Calculated properties

Task: estimate the HSE result for Sc₃Pd₂Cu intermetallic (P4/mmm).
Answer: electronic density of states near the Fermi level (within about 0.2 eV) 0.564 states/eV per atom, Voigt–Reuss–Hill shear modulus 49.69 GPa, Young's modulus (Voigt–Reuss–Hill average) 129.0 GPa, elastic modulus C11 183.5 GPa, elastic modulus C12 65.16 GPa and elastic modulus C13 70.95 GPa

Task: estimate the DD-RSH-CAM result for GaAl5N6 (P31m).
Answer: calculated energy band gap 5.89 eV

Task: estimate the GGA-PBEsol result for La₂YSc intermetallic (Pmmm) (remark: doubtful: it relaxed to a cell whose proportions differ from the given one's by over 8%).
Answer: bulk modulus K 37 GPa

Q: What does r2SCAN+SOC give for hafnium gallium carbide (Hf₂GaC) (R3m)?
A: The cell volume per atom is 16.2 Å^3/atom.

Q: What does HSE give for cesium sodium phosphide (CsNa₂P) (R3̄m) (on the lattice of CsNa2As)?
A: The average nearest-neighbor distance is 3.122 Å and the ⟨d⟩ from the P site to its 6 NNs is 2.962 Å.

Task: estimate the r²SCAN result for HfNbCr4 (F-43m) (+3% biaxial strain in the (110) plane) (remark: without LO-TO splitting).
Answer: highest phonon wavenumber at q = 0 (without LO–TO splitting) 364 cm^-1

In experiments on CdS (phase not stated) at ambient pressure, the density is 4.82 g/cm³ (single crystal, hexagonal, class 6mm).
Task: estimate the GGA-PBEsol result for cadmium sulfide (CdS) (P6₃mc) (at 1.5 GPa).
Answer: lattice constant a 4.088 Å, c-axis lattice parameter 53.37 Å, D_calc 4.970 g/cm3, average nearest-neighbor distance 2.503 Å, minimum first-shell distance around S 2.502 Å and longest S bond length in the first coordination shell 2.503 Å

Q: What does MACE-MPA-0 (machine-learned potential) give for indium gallium aluminum antimonide (InGa₄AlSb₆) (P3m1) (-1.5% uniaxial strain along [11-20])?
A: The cell volume per atom is 30.6 Å^3/atom.

Q: What does HSE give for KAlS2 (I-4m2)?
A: The lattice constant a is 3.665 Å, the c-axis lattice parameter is 13.55 Å, the D_calc is 2.376 g/cm3 and the average nearest-neighbor distance is 2.532 Å.

Q: What does HLE16 give for cesium yttrium thallium telluride (CsY₂TlTe₄) (P6̄m2)?
A: The electron effective mass is 0.86 m0.

Q: What does PET-OMAD-S (machine-learned potential) give for strontium palladium phosphide (SrPdP) (P6₃/mmc)?
A: The E_form is -1.03 eV/atom.

Q: What does HSE give for YScCTe (P6̄m2)?
A: The elastic modulus C33 is 201.7 GPa, the elastic modulus C44 is 71.34 GPa, the ν_VRH is 0.239, the polycrystalline longitudinal sound velocity is 5.726 km/s, the polycrystalline shear wave velocity is 3.352 km/s and the elastic Debye temperature θD is 406.6 K.

Task: estimate the r²SCAN result for Zr2Zn2GaAl (P-6m2).
Answer: lattice constant a 4.293 Å, c-axis lattice parameter 6.483 Å, D_calc 6.579 g/cm3 and average nearest-neighbor distance 2.639 Å

Task: estimate the GGA-PBEsol result for GaB₄N₃P₂ (Imm2).
Answer: lowest zone-centre optic mode frequency (negative when imaginary) 176.4 cm^-1

Task: estimate the GGA-PBEsol result for magnesium mercury zinc sulfide (MgHg₂Zn₃S₆) (P3m1) (at 0.5 GPa).
Answer: lowest zone-centre optic mode frequency (negative when imaginary) 20.69 cm^-1

Q: What does GGA-PBEsol give for ScAlN2 (R3m)?
A: The electron effective mass is 1.28 m0.

Task: estimate the GGA-PBEsol result for CaRhGa₃ intermetallic (I4mm).
Answer: cell volume per atom 18.8 Å^3/atom

In experiments on PdTe2 (P-3m1), a = 4.037, c = 5.132 Å (merenskyite) and the density is 8.3 g/cm³ (Cd(OH)2 (C6) type, single crystal, X-ray density).
Task: estimate the r2SCAN+rVV10 result for palladium telluride (PdTe₂) (P3̄m1).
Answer: lattice constant a 4.051 Å, c-axis lattice parameter 5.172 Å, D_calc 8.171 g/cm3 and average nearest-neighbor distance 2.712 Å

Q: What does r2SCAN+D3(BJ) give for NbTe₂Br₂ (P1̄) (+1.5% biaxial strain in the (001) plane)?
A: The longest Br bond length in the first coordination shell is 2.850 Å and the (001) out-of-plane strain is -0.981 %.

Q: What does r²SCAN give for cobalt silicide (Co₂Si) (P6̄2m) (remark: without LO-TO splitting)?
A: The highest phonon wavenumber at q = 0 (without LO–TO splitting) is 525 cm^-1.

Task: estimate the GGA-PBEsol result for ordered In₀.₅Al₀.₂₅Ga₀.₂₅S₀.₅Te₀.₅ (Pm).
Answer: average electronic part of the relative permittivity 14.49 and polarization-averaged long-wavelength refractive index 3.806

Q: What does HSEsol give for hafnium palladium silicide (Hf₂PdSi₂) (Immm) (at 1.5 GPa)?
A: The cell volume per atom is 16.1 Å^3/atom.

Task: estimate the MACE-MPA-0 (machine-learned potential) result for SrSb₂Sc₂O₇ (R32).
Answer: elastic modulus C44 8.39 GPa, ν_VRH 0.352, polycrystalline longitudinal sound velocity 3.789 km/s, polycrystalline shear wave velocity 1.812 km/s and elastic Debye temperature θD 224.8 K

Q: What does rVV10 give for indium zinc gallium selenide (InZn₃GaSe₆) (R3m)?
A: The lowest zone-centre optic mode frequency (negative when imaginary) is 22.32 cm^-1.